Relaxed structures from a DFT study of interstitial Zn at the As core of the Frank partial of vacancy type in GaAs (F-43m)

They can include metastable forms and reference structures, such as a clean host or a free molecule. Learned potentials proposed many of the starting structures, and made any amorphous part.

The host after the guest has left (308 As and 308 Ga atoms), relaxed in r2SCAN:
616
Lattice="21.3215 -21.2769 -1.8854 20.0624 21.2769 1.9412 0 0 16.0337" pbc="T T T"
Ga 10.341 -3.715 -0.176
As 23.999 -11.886 0.047
As 17.014 -11.647 0.036
Ga 26.328 -11.065 0.035
Ga 19.36 -10.961 0.045
Ga 12.444 -10.406 0.046
As 26.31 -8.601 0.04
As 19.389 -8.51 0.028
As 12.459 -7.961 0.039
Ga 21.711 -7.768 0.037
Ga 28.548 -7.612 0.029
Ga 14.828 -7.428 0.04
Ga 7.886 -6.626 0.002
As 21.709 -5.321 0.022
As 28.512 -5.205 0.032
As 14.84 -5.005 0.012
Ga 24.01 -4.556 0.03
Ga 17.177 -4.366 0.019
As 7.94 -4.162 -0.015
Ga 30.556 -3.882 0.048
Ga 3.379 -2.981 -0.003
As 24.098 -2.119 0.014
As 17.202 -1.942 0.004
Ga 29.541 -1.699 0.031
Ga 19.526 -1.196 0.017
Ga 26.362 -1.229 0.012
As 3.507 -0.502 0.002
As 37.708 -0.365 0.036
As 19.11 -18.353 0.076
Ga 21.498 -17.59 0.078
As 21.605 -15.127 0.058
Ga 23.97 -14.35 0.05
Ga 16.955 -14.111 0.054
As 33.083 -7.467 0.082
Ga 35.282 -6.271 0.078
As 35.286 -3.743 0.062
Ga 37.644 -2.861 0.054
Ga 12.77 -0.906 0.277
As 12.779 1.48 0.765
As 11.593 4.755 1.546
As 21.061 17.553 1.939
As 20.499 -11.824 2.05
As 13.562 -11.354 2.04
As 22.857 -8.598 2.043
As 15.951 -8.312 2.04
Ga 25.167 -7.782 2.044
Ga 18.289 -7.65 2.039
As 8.979 -7.572 2.017
Ga 11.341 -6.996 2.023
As 25.155 -5.327 2.036
As 18.308 -5.212 2.02
As 11.34 -4.525 1.986
Ga 20.619 -4.475 2.031
Ga 27.41 -4.39 2.035
Ga 13.741 -4.197 2.041
As 4.51 -3.855 2.007
Ga 6.901 -3.207 2.003
As 20.689 -2.035 2.007
As 27.722 -1.958 2.028
Ga 22.997 -1.262 2.021
Ga 16.157 -1.107 2.046
As 7.103 -0.692 2.034
As 34.059 -0.31 2.032
Ga 4.783 0.295 1.996
Ga 38.954 0.444 2.033
Ga 31.868 0.991 2.019
As 22.995 1.168 2.018
As 16.269 1.298 2.025
Ga 25.3 1.95 2.018
Ga 18.531 2.099 2.022
As 4.973 2.797 1.98
As 32.154 3.473 2.008
Ga 7.381 3.582 2.004
Ga 34.542 4.024 2.008
As 25.297 4.358 2.008
As 18.506 4.528 2.003
Ga 27.644 4.929 2.005
Ga 13.989 5.279 1.951
Ga 20.807 5.304 2.006
As 7.383 6.146 2.012
As 34.659 6.508 1.993
As 27.729 7.362 1.99
As 14.09 7.672 2.035
As 20.849 7.741 1.992
Ga 30.11 7.866 1.99
Ga 23.166 8.482 1.991
Ga 16.339 8.59 2.01
As 9.569 9.961 2.004
As 30.136 10.321 1.974
As 23.201 10.922 1.976
As 16.322 11.028 1.983
Ga 11.702 11.312 2.002
Ga 25.543 11.609 1.974
Ga 18.629 11.864 1.977
As 25.582 14.051 1.956
As 18.655 14.317 1.958
Ga 20.998 15.097 1.954
As 22.683 -18.415 2.085
Ga 17.939 -17.499 2.076
As 25.116 -15.152 2.077
As 18.075 -15.022 2.059
Ga 20.438 -14.286 2.061
Ga 27.451 -14.296 2.086
As 27.487 -11.79 2.071
Ga 22.838 -11.057 2.051
Ga 15.92 -10.753 2.05
Ga 29.682 -10.581 2.073
As 29.759 -8.127 2.065
Ga 31.899 -6.772 2.074
As 31.885 -4.263 2.059
Ga 34.057 -2.936 2.055
As 13.825 -1.791 2.197
Ga 9.521 7.476 2.2
As 12.616 1.737 3.237
Ga 14.991 2.121 3.895
Ga 10.841 3.96 3.9
As 17.509 17.587 3.945
Ga 19.882 18.388 3.94
As 19.972 20.865 3.92
Ga 12.454 -10.419 4.032
As 19.407 -8.519 4.046
As 12.471 -7.973 4.005
Ga 14.842 -7.436 4.047
Ga 7.886 -6.654 4.029
As 21.723 -5.325 4.041
As 14.881 -5.009 4.035
Ga 24.024 -4.562 4.049
Ga 17.216 -4.36 4.027
As 7.92 -4.181 4.023
Ga 3.36 -2.966 4.001
As 24.104 -2.123 4.038
As 17.318 -1.938 4.015
Ga 29.537 -1.696 4.016
Ga 19.61 -1.185 4.02
Ga 26.368 -1.236 4.042
Ga 12.634 -0.636 3.981
As 3.479 -0.479 3.974
As 37.702 -0.363 4.034
Ga 1.148 0.389 3.975
As 30.526 0.501 4.031
Ga 35.355 0.509 4.024
As 26.382 1.146 4.044
As 19.588 1.25 4.035
Ga 21.877 2.015 4.02
As 8.571 2.75 4.012
As 35.618 3.038 4.016
Ga 3.755 3.649 3.973
As 28.729 4.114 4.03
As 21.909 4.449 4.01
As 15.085 4.518 3.988
Ga 31.12 4.476 4.025
Ga 24.217 5.193 4.026
Ga 17.373 5.353 3.998
As 31.216 6.931 4.001
Ga 33.584 7.468 4.001
As 24.278 7.621 3.994
As 17.453 7.781 4.011
Ga 12.813 8.189 4.039
Ga 26.619 8.277 3.975
Ga 19.75 8.584 4.005
As 12.891 10.656 4.005
As 26.655 10.708 3.971
As 19.763 11.029 3.984
Ga 29.031 11.25 3.976
Ga 15.124 11.748 3.989
Ga 22.089 11.792 3.98
As 15.154 14.233 3.967
As 22.132 14.244 3.964
Ga 24.486 14.954 3.963
Ga 17.474 15.117 3.961
As 19.103 -18.352 4.085
Ga 21.49 -17.588 4.087
As 21.582 -15.126 4.077
Ga 23.934 -14.343 4.083
Ga 16.964 -14.127 4.069
As 23.974 -11.881 4.071
As 17.028 -11.667 4.055
Ga 19.373 -10.97 4.061
Ga 26.288 -11.044 4.078
As 26.294 -8.584 4.065
Ga 21.727 -7.774 4.054
Ga 28.522 -7.578 4.073
As 33.078 -7.446 4.084
Ga 35.284 -6.263 4.079
As 28.494 -5.179 4.058
Ga 30.551 -3.878 4.063
Ga 10.293 -3.67 4.069
As 35.283 -3.738 4.059
Ga 37.641 -2.858 4.058
Ga 8.289 0.154 4.074
As 10.785 6.722 4.153
As 10.337 -1.229 4.701
Ga 28.601 1.826 4.791
As 13.885 -1.601 5.835
As 21.049 17.552 5.948
As 13.56 -11.345 6.046
As 15.958 -8.321 6.042
As 8.993 -7.58 6.035
Ga 18.293 -7.65 6.048
Ga 11.384 -7.108 6.024
As 18.31 -5.212 6.039
As 11.412 -4.677 5.991
Ga 20.619 -4.477 6.046
Ga 13.746 -4.057 5.981
As 4.491 -3.844 6.008
Ga 6.867 -3.161 6.017
As 20.687 -2.038 6.042
Ga 22.991 -1.267 6.047
Ga 16.219 -1.04 5.984
As 6.932 -0.605 5.992
As 34.124 -0.338 6.043
Ga 4.663 0.348 5.986
Ga 38.942 0.445 6.04
Ga 31.93 0.871 6.031
As 22.919 1.162 6.045
As 16.097 1.365 5.971
Ga 25.203 1.909 6.04
Ga 18.415 2.109 6.001
As 4.947 2.835 5.982
As 32.153 3.409 6.017
Ga 7.353 3.682 5.997
Ga 34.531 4.011 6.02
As 25.328 4.338 6.018
As 18.492 4.536 6.009
Ga 27.662 5.059 6.013
Ga 20.797 5.295 6.009
As 7.33 6.227 5.98
As 34.664 6.494 6.006
As 14.027 7.541 6.026
As 27.712 7.453 6
Ga 9.47 7.576 5.958
As 20.869 7.734 6.002
Ga 30.112 7.877 5.999
Ga 16.28 8.53 6.012
Ga 23.18 8.481 5.999
As 9.534 10.045 5.966
As 30.143 10.327 5.985
As 23.204 10.92 5.985
As 16.3 10.984 5.992
Ga 11.687 11.344 5.984
Ga 25.549 11.584 5.983
Ga 18.609 11.843 5.985
As 25.582 14.034 5.969
As 18.64 14.303 5.969
Ga 20.983 15.091 5.964
As 22.674 -18.413 6.095
Ga 17.941 -17.5 6.092
As 25.117 -15.145 6.095
As 18.077 -15.023 6.083
Ga 20.439 -14.288 6.09
Ga 27.455 -14.288 6.103
As 20.502 -11.825 6.076
As 27.487 -11.786 6.094
Ga 22.84 -11.058 6.087
Ga 15.922 -10.76 6.057
Ga 29.688 -10.594 6.101
As 22.86 -8.598 6.07
As 29.764 -8.133 6.082
Ga 25.17 -7.783 6.082
Ga 31.897 -6.766 6.086
As 25.158 -5.327 6.065
Ga 27.413 -4.389 6.075
As 31.885 -4.254 6.071
Ga 34.072 -2.949 6.065
As 27.738 -1.958 6.058
Ga 13.98 5.115 6.078
As 11.964 3.666 6.278
As 10.352 -1.257 7.237
Ga 28.605 1.827 7.266
Ga 12.69 -0.538 7.61
Ga 8.321 0.19 7.892
Ga 19.877 18.393 7.949
As 19.964 20.871 7.924
As 12.475 -7.979 8.044
Ga 14.831 -7.401 8.013
Ga 7.89 -6.62 8.033
As 14.848 -4.96 7.988
Ga 17.188 -4.341 8.028
As 7.947 -4.151 7.998
Ga 10.361 -3.709 7.979
Ga 3.36 -2.961 8.011
As 17.247 -1.913 8.018
Ga 29.54 -1.699 8.049
Ga 19.558 -1.177 8.035
As 3.445 -0.474 7.983
Ga 1.126 0.392 7.992
As 30.527 0.5 8.031
As 26.39 1.15 8.029
As 19.497 1.257 8.033
As 12.563 1.885 8.037
Ga 21.813 2.012 8.046
Ga 14.979 2.122 8.014
As 8.557 2.853 8.004
As 35.62 3.036 8.028
Ga 3.743 3.659 7.983
As 28.732 4.123 7.999
As 21.89 4.445 8.022
Ga 31.124 4.476 8.006
Ga 24.205 5.187 8.003
Ga 17.433 5.366 8.042
As 31.218 6.933 8.003
As 10.641 6.983 7.95
Ga 33.586 7.474 8.003
As 24.27 7.616 8.01
As 17.469 7.789 8.005
Ga 12.827 8.219 8.006
Ga 26.614 8.27 8.022
Ga 19.762 8.59 7.999
As 12.881 10.675 7.985
As 26.652 10.701 7.997
As 19.768 11.033 7.989
Ga 29.028 11.244 7.989
Ga 15.121 11.755 7.988
Ga 22.093 11.795 7.985
As 15.15 14.24 7.973
As 22.131 14.248 7.97
Ga 24.484 14.962 7.965
Ga 17.472 15.119 7.97
As 17.505 17.59 7.953
As 19.11 -18.353 8.099
Ga 21.497 -17.588 8.104
As 21.606 -15.126 8.101
Ga 23.97 -14.348 8.121
Ga 16.959 -14.116 8.084
As 24.001 -11.885 8.1
As 17.019 -11.654 8.073
Ga 26.33 -11.064 8.129
Ga 19.365 -10.963 8.075
Ga 12.457 -10.422 8.054
As 26.312 -8.6 8.094
As 19.396 -8.513 8.063
Ga 21.717 -7.77 8.071
Ga 28.55 -7.611 8.114
As 33.077 -7.451 8.09
Ga 35.28 -6.264 8.091
As 21.716 -5.322 8.059
As 28.511 -5.204 8.084
Ga 24.017 -4.557 8.066
Ga 30.556 -3.881 8.085
As 35.283 -3.738 8.076
Ga 37.641 -2.858 8.07
As 24.102 -2.12 8.059
Ga 26.366 -1.232 8.052
As 37.707 -0.362 8.056
Ga 35.359 0.508 8.056
Ga 10.581 4.497 8.128
As 15.179 4.513 8.082
As 13.735 -1.69 9.612
Ga 13.581 -4.156 9.926
As 7.016 -0.639 9.886
Ga 9.44 7.582 9.941
As 15.923 -8.267 10.048
As 9.019 -7.537 10.029
Ga 11.392 -6.904 9.993
As 18.281 -5.191 10.045
As 4.516 -3.845 10.01
Ga 6.913 -3.165 10.014
As 20.655 -2.025 10.049
Ga 16.082 -1.062 9.987
Ga 4.724 0.315 9.951
Ga 31.873 0.988 10.039
As 22.968 1.172 10.035
Ga 25.281 1.951 10.037
Ga 18.381 2.082 10.049
As 4.924 2.812 9.993
As 32.157 3.471 10.026
Ga 7.317 3.603 9.989
Ga 34.545 4.023 10.03
As 25.294 4.359 10.023
As 18.5 4.511 10.049
Ga 27.644 4.928 10.022
Ga 20.804 5.29 10.037
As 7.349 6.173 9.986
As 34.662 6.506 10.016
As 27.73 7.362 10.011
As 14.087 7.636 9.997
As 20.844 7.73 10.017
Ga 30.113 7.863 10.009
Ga 23.163 8.477 10.011
Ga 16.333 8.575 10.001
As 9.536 10.04 10.008
As 30.143 10.32 9.994
As 23.2 10.919 9.993
As 16.318 11.017 9.993
Ga 11.698 11.335 9.987
Ga 25.544 11.609 9.988
Ga 18.625 11.858 9.991
As 25.585 14.053 9.969
As 18.651 14.313 9.977
Ga 20.994 15.098 9.974
As 21.05 17.556 9.957
As 22.687 -18.421 10.109
Ga 17.942 -17.501 10.101
As 25.184 -15.165 10.129
As 18.076 -15.023 10.09
Ga 20.439 -14.289 10.098
Ga 27.563 -14.336 10.146
As 20.498 -11.826 10.083
As 27.561 -11.826 10.136
As 13.556 -11.341 10.064
Ga 22.835 -11.058 10.093
Ga 15.908 -10.719 10.064
As 22.858 -8.599 10.077
As 29.797 -8.199 10.116
Ga 25.169 -7.782 10.09
Ga 18.269 -7.633 10.054
Ga 31.9 -6.789 10.105
As 25.157 -5.328 10.073
Ga 20.597 -4.466 10.054
Ga 27.414 -4.391 10.082
As 31.894 -4.275 10.082
Ga 34.059 -2.939 10.075
As 27.726 -1.959 10.069
Ga 22.971 -1.258 10.055
As 34.064 -0.312 10.053
Ga 38.954 0.444 10.058
As 16.049 1.33 10.06
Ga 13.987 5.232 10.074
Ga 29.816 -10.685 10.244
As 11.213 -4.463 10.167
As 11.578 4.711 10.428
Ga 12.023 -0.549 10.734
As 10.05 -1.602 11.639
As 10.864 6.798 11.749
Ga 8.211 0.044 11.941
As 19.971 20.869 11.946
As 12.432 -7.923 12.027
Ga 14.79 -7.344 12.036
Ga 8.006 -6.519 12.034
As 14.769 -4.891 12.006
Ga 17.133 -4.347 12.033
As 8.123 -3.998 12.003
Ga 3.367 -2.981 12.008
As 17.156 -1.916 12.019
Ga 29.545 -1.705 12.038
Ga 19.496 -1.188 12.037
As 3.501 -0.5 11.978
Ga 1.17 0.38 11.998
As 30.531 0.496 12.047
Ga 35.359 0.507 12.048
As 19.513 1.246 12.04
Ga 21.829 2.008 12.028
As 8.457 2.548 11.973
Ga 10.887 3.017 12.029
As 35.62 3.038 12.038
Ga 3.758 3.635 12.01
As 28.733 4.116 12.045
As 21.916 4.444 12.032
Ga 31.125 4.476 12.041
Ga 24.226 5.194 12.045
Ga 17.349 5.293 12.048
As 31.218 6.935 12.019
Ga 33.586 7.477 12.02
As 24.281 7.628 12.014
As 17.41 7.74 12.025
Ga 12.879 8.285 11.979
Ga 26.626 8.288 11.995
Ga 19.72 8.561 12.02
As 12.893 10.724 12.002
As 26.669 10.727 11.986
As 19.753 11.014 12.001
Ga 29.049 11.275 11.993
Ga 15.133 11.767 11.991
Ga 22.086 11.788 11.995
As 15.159 14.246 11.979
As 22.139 14.244 11.981
Ga 24.499 14.969 11.976
Ga 17.477 15.123 11.977
As 17.509 17.592 11.961
Ga 19.879 18.392 11.959
As 19.113 -18.355 12.107
Ga 21.501 -17.596 12.112
As 21.608 -15.133 12.101
Ga 23.972 -14.357 12.112
Ga 16.953 -14.112 12.085
As 23.996 -11.892 12.096
As 17.009 -11.646 12.069
Ga 26.322 -11.074 12.107
Ga 19.356 -10.959 12.076
Ga 12.456 -10.37 12.051
As 26.315 -8.606 12.09
As 19.384 -8.508 12.061
Ga 21.706 -7.767 12.07
Ga 28.555 -7.614 12.108
As 33.099 -7.455 12.101
Ga 35.29 -6.262 12.096
As 21.705 -5.319 12.057
As 28.515 -5.208 12.085
Ga 24.007 -4.555 12.066
Ga 30.561 -3.887 12.088
As 35.289 -3.738 12.076
Ga 37.646 -2.857 12.078
As 24.089 -2.118 12.058
Ga 26.356 -1.232 12.062
As 37.71 -0.361 12.06
As 26.386 1.15 12.05
Ga 14.857 2 12.097
As 15.045 4.419 12.08
As 12.452 1.206 12.301
Ga 28.607 1.825 12.801
Ga 11.449 -0.861 13.524
As 11.263 -4.579 13.789
Ga 29.844 -10.747 14.014
As 15.916 -8.275 14.04
As 9.012 -7.553 14.046
As 18.268 -5.199 14.035
As 4.504 -3.858 14.015
Ga 6.899 -3.196 13.981
As 20.633 -2.035 14.039
Ga 22.952 -1.267 14.05
Ga 16.046 -1.096 14.041
As 6.997 -0.693 13.997
Ga 4.713 0.257 14.007
Ga 31.932 0.87 14.047
As 22.92 1.162 14.035
Ga 25.206 1.912 14.038
As 4.932 2.736 14.007
Ga 7.338 3.44 14.021
As 32.154 3.409 14.034
Ga 34.53 4.015 14.038
As 11.5 4.203 14.034
As 25.336 4.343 14.034
As 18.513 4.509 14.034
Ga 27.672 5.062 14.028
Ga 13.828 5.165 14.04
Ga 20.816 5.294 14.03
As 7.462 5.939 14.01
Ga 9.967 6.148 14.049
As 34.657 6.502 14.026
As 27.719 7.462 14.016
As 13.98 7.589 14.026
As 20.864 7.74 14.019
Ga 30.119 7.889 14.015
Ga 16.255 8.536 14.021
Ga 23.187 8.501 14.015
As 9.8 9.712 13.99
As 30.148 10.345 14
As 16.291 10.991 14.004
As 23.231 10.952 13.999
Ga 11.643 11.335 14.001
Ga 25.592 11.639 13.996
Ga 18.603 11.842 14
As 25.66 14.115 13.978
As 18.641 14.302 13.983
Ga 20.985 15.088 13.979
As 21.051 17.548 13.961
As 22.697 -18.423 14.118
Ga 17.94 -17.499 14.104
As 25.199 -15.171 14.096
As 18.072 -15.021 14.089
Ga 27.588 -14.35 14.108
Ga 20.435 -14.288 14.092
As 20.494 -11.824 14.08
As 27.568 -11.84 14.08
As 13.545 -11.322 14.064
Ga 22.83 -11.055 14.085
Ga 15.903 -10.723 14.065
As 22.853 -8.596 14.073
As 29.812 -8.242 14.089
Ga 25.164 -7.779 14.076
Ga 18.261 -7.638 14.058
Ga 11.397 -6.965 14.074
Ga 31.902 -6.803 14.101
As 25.156 -5.325 14.067
Ga 20.586 -4.473 14.052
Ga 27.41 -4.382 14.071
As 31.898 -4.282 14.089
Ga 13.619 -4.164 14.081
Ga 34.075 -2.96 14.083
As 27.739 -1.953 14.058
As 34.123 -0.344 14.061
Ga 38.961 0.442 14.064
As 16.073 1.309 14.088
Ga 18.408 2.078 14.053
As 13.687 -1.73 14.193
Ga 28.605 1.829 15.274
As 10.413 -1.216 15.726
Ga 8.255 0.047 16.005
Ga 1.173 0.379 16.021
As 30.524 0.501 16.044
As 19.565 1.239 16.037
As 26.388 1.152 16.032
Ga 21.863 2.008 16.049
As 8.527 2.538 16.049
Ga 10.992 2.987 16.027
As 35.619 3.036 16.043
Ga 3.773 3.628 16.005
As 28.733 4.123 16.015
As 21.909 4.445 16.039
As 15.124 4.526 16.002
Ga 31.125 4.479 16.021
Ga 24.219 5.193 16.02
Ga 17.407 5.354 16.021
As 31.217 6.938 16.019
Ga 33.58 7.492 16.021
As 24.276 7.626 16.023
As 17.436 7.784 16.021
Ga 26.621 8.283 16.035
Ga 19.739 8.585 16.016
As 12.89 10.731 16.008
As 26.66 10.719 16.012
As 19.763 11.031 16.003
Ga 29.036 11.269 16
Ga 15.132 11.771 16.013
Ga 22.093 11.794 16.001
As 22.138 14.245 15.982
As 15.16 14.251 15.991
Ga 24.496 14.962 15.975
Ga 17.479 15.125 15.987
As 17.514 17.594 15.97
Ga 19.889 18.39 15.967
As 19.993 20.867 15.953
Ga 35.358 0.507 16.07
Ga 15.062 2.139 16.149
Ga 12.888 8.296 16.073
As 10.863 6.838 16.314
